Simulation summary

* Ti3VMn2C in F-43m: r²SCAN heat of formation -0.33 eV per atom
* LaTiAg6 in Pm: r²SCAN heat of formation -0.14 eV per atom